Simulation summary

hydroxylated α-Al2O3(1-102) (4.1 terminal OH/nm², 4.1 bridging OH/nm²), surface O atom (bonded to 2 H and Al; accepting an H bond from O, donating an H bond to S; 0.1 Å above the adsorbate-free surface's top heavy atom) beside reacted EtSH (split into C2H5S (on Al) and H (on O)), coverage = 0.82/nm2
functional: r2SCAN on r2SCAN+rVV10 geometries
remark: other products may be lower
O Bader charge (ground state): -1.39 e
Bader charge on O in the core-hole state, including the charge of the hole: -0.86 e

(101) surface of α-cristobalite SiO2 with a single-silanol density of 4.9 nm⁻², O atom (in C4H12NO3Si; bonded to H and O; donating an H bond to O) of the adsorbed product of the step O-SiH2(NEt2)* + O3 → O-SiH2(NEtCHMe-OOOH)* (earlier: SiH2(NEt2)2 binds at O-H and loses NEt2 as HNEt2), coverage = 0.61/nm2
functional: r2SCAN on r2SCAN+rVV10 geometries
remark: the product may have lower forms
O Bader charge (ground state): -0.62 e

cubic Y2O3 (Ia-3), Si–Zr complex (Si_Y–Zr_Y), q = 0, 6-fold coordinated Y site, host Y–O bond lengths 2.25–2.33 Å
functional: DFT (r2SCAN)
Q_O (Bader, single atom at r = 2.0 Å from the defect centre): -1.39 e
O Bader charge averaged over 2 atoms located 2.1 Å from the center of the defect: -1.59 e
Q_O (Bader, single atom at r = 2.2 Å from the defect centre): -1.38 e
Q_O (Bader, single atom at r = 2.6 Å from the defect centre): -1.59 e
Q_O (Bader, single atom at r = 3.0 Å from the defect centre): -1.42 e
Q_Y (Bader, single atom at r = 3.1 Å from the defect centre): 2.22 e

pristine (010) facet of β-phase Ga2O3, surface O atom (bonded to 2 Ga, and to Si of the adsorbate; 0.1 Å above the adsorbate-free surface's top heavy atom; O-Ga 1.90 to 2.23 Å, O-adsorbate Si 1.63 Å) beside reacted SiH(NMe2)3 (split into C4H12N2Si (on Ga and O), H (on Ga) and C2H6N (on Ga)), coverage = 0.73/nm2
functional: r2SCAN on r2SCAN+rVV10 geometries
remark: the surface is metastable, as it has a lower form; other products may be lower
O Bader charge (ground state): -1.49 e
Bader charge on O in the core-hole state, including the charge of the hole: -0.89 e

monoclinic HfO2 (P21/c), Ca on Hf's site next to Si on Hf's site, charge -2
functional: DFT (r2SCAN)
net Bader charge of one oxygen atom located 3.0 Å from the center of the defect, for the higher-valued of 2 kinds of site there: -1.35 e
Q_O (Bader, single atom at r = 3.1 Å from the defect centre): -1.30 e
Q_O (Bader, single atom at r = 3.4 Å from the defect centre): -1.35 e
Q_O (Bader, single atom at r = 3.7 Å from the defect centre): -1.30 e
Q_Hf (Bader, single atom at r = 3.8 Å from the defect centre): 2.61 e
O Bader charge averaged over 2 atoms located 3.8 Å from the center of the defect: -1.33 e

clean (-111) face of ZrO2 in the monoclinic phase, surface O atom (bonded to 3 Zr, and to Zr of the adsorbate; 0.3 Å below the adsorbate-free surface's top heavy atom) beside intact adsorbed ZrCp(NMe2)3, coverage = 0.75/nm2
functional: r2SCAN on r2SCAN+rVV10 geometries
O Bader charge (ground state): -1.35 e
Bader charge on O in the core-hole state, including the charge of the hole: -0.84 e

alpha-quartz GeO2 (P3_121), Hf–Si complex (Hf_Ge–Si_Ge), q = 0
functional: DFT (r2SCAN)
Q_O (Bader, single atom at r = 0.7 Å from the defect centre): -1.45 e
Q_O (Bader, single atom at r = 2.1 Å from the defect centre): -1.45 e
Q_O (Bader, single atom at r = 2.6 Å from the defect centre): -1.26 e
Q_O (Bader, single atom at r = 2.7 Å from the defect centre): -1.45 e
Bader charge of one O atom 2.9 Å from the defect center (lower value of the 2 types at that distance): -1.45 e
average Bader charge of 2 O atoms 2.9 Å from the defect center (higher-valued of 2 types at that distance): -1.26 e

MgO, Ga–H complex (Ga_Mg–H_i), charge 0, atom: O with 5 Mg at 1.92 to 2.18 Å, 2.0 Å from the defect
functional: DFT (r2SCAN)
net Bader charge on O in the ground state: -1.63 e
defect-induced change in the Bader charge on oxygen: 0.04 e

fluorinated rutile-type SnO2(110) with 4.7 F/nm² in on-top sites and 4.7 F/nm² in bridge sites, O atom (in Cl2MoO2; bonded to Mo, and to Sn of the surface) of reacted MoO2Cl2 (turned into Cl2FMoO2 (with F from the slab, on F and Sn)), coverage = 0.78/nm2
functional: r2SCAN on r2SCAN+rVV10 geometries
remark: other products may be lower
O Bader charge (ground state): -1.08 e
Bader charge on O in the core-hole state, including the charge of the hole: -0.71 e
increase in the adsorbate's Bader electron population with the core hole (an overestimate of the charge transfer): 0.29

ZrB2 (P6/mmm), O_i diffusion, O surrounded by 2 B and 3 Zr at the rate-determining saddle point for three-dimensional diffusion
functional: DFT (r2SCAN)
QTAIM atomic charge q(O): -1.34 e
volume of the O atom's Bader basin: 7.8 Å3

romarchite (SnO), Y atom occupying a Sn lattice site, q = +1
functional: DFT (r2SCAN)
O Bader charge averaged over 4 atoms located 2.2 Å from the center of the defect: -1.35 e
Sn Bader charge averaged over 4 atoms located 3.5 Å from the center of the defect: 1.32 e
Sn Bader charge averaged over 4 atoms located 3.8 Å from the center of the defect: 1.29 e
Sn Bader charge averaged over 3 atoms located 3.9 Å from the center of the defect: 1.32 e

(0001)-oriented hexagonal La2O3 with a hydroxylated surface carrying 10.0 OH sites per nm², O atom (in C4H13N2OTi; bonded to H and Ti; accepting an H bond from O) of the adsorbed product of the step O-Ti(NMe2)3* + H2O → O-Ti(NMe2)2(OH)* + HNMe2 (earlier: Ti(NMe2)4 binds at O-H and loses NMe2 as HNMe2), coverage = 0.83/nm2
functional: r2SCAN on r2SCAN+rVV10 geometries
remark: one of several forms of this termination; the surface is metastable, as it has a lower form; the product may have lower forms
O Bader charge (ground state): -1.27 e

AlN(10-10) with 1 ML of OH on Al and 1 ML of H on N (1 ML = one per top-layer atom of that element), surface O atom (bonded to Al, and to Si of the adsorbate; level with the adsorbate-free surface's top heavy atom) beside the adsorbed product of the step O-H* + SiH3(NiPr2) → O-SiH3* + HNiPr2, coverage = 1.08/nm2
functional: r2SCAN on r2SCAN+rVV10 geometries
remark: the surface is metastable, as it has a lower form; the product may have lower forms
O Bader charge (ground state): -1.65 e
Bader charge on O in the core-hole state, including the charge of the hole: -0.92 e

β-Si3N4(0001) surface with 6.0 NH2 and 6.0 NH groups per nm², O atom (in a molecule with no bond to the surface; bonded to H and C; accepting an H bond from N, donating an H bond to N) of intact adsorbed BuOH, coverage = 0.67/nm2
functional: r2SCAN on r2SCAN+rVV10 geometries
O Bader charge (ground state): -1.22 e
Bader charge on O in the core-hole state, including the charge of the hole: -0.75 e
increase in the adsorbate's Bader electron population with the core hole (an overestimate of the charge transfer): 0.13